| crystal | symmetry | theory | absorption cross section per particle volume (C_abs/V) for a small sphere immersed in water, 400 to 700 nm [μm²/μm³] | absorption cross section per particle volume (C_abs/V) for a small sphere immersed in water, 700 to 1350 nm [μm²/μm³] |
|---|---|---|---|---|
| Y3PdGa12 | P4/mmm | r2SCAN | 10 | 3.2 |
| Ca₃Cu₆Sn₅ | #71 | r2SCAN | 17 | 5.3 |
| LaHfRh₂ | #63 | r2SCAN | 15 | 5.6 |
| Hf₆AuAs₂ | #189 | r2SCAN | 14 | 4.2 |
| EuPt₂Si₂ | #139 | r2SCAN | 28 | 5.4 |
| PtTe₅ | #12 | r2SCAN+rVV10 | 18 | 2.7 |
| Y₂BiWO₈ | #65 | r2SCAN | 7.0 | 8.4 |
| HfOs2 | P63/mmc | r2SCAN | 11 | 3.3 |
| ScCo₃Ge₂ | #191 | r2SCAN | 17 | 4.4 |
| CrNiRh₂ | #123 | r2SCAN | 7.9 | 3.5 |
| Mg₄PdCu₃ | #123 | r2SCAN | 19 | 2.2 |
| Ba6Ag16N | Im-3m | r2SCAN | 34 | 6.3 |
| TiNbPd₂ | #123 | r2SCAN | 17 | 4.1 |
| Li4MgGa | P6/mmm | r2SCAN | 33 | 4.1 |
| Ca₂Pt₆AlB | #166 | r2SCAN | 15 | 5.2 |
| Ti₂Zn₃Ga | #25 | r2SCAN | 15 | 5.4 |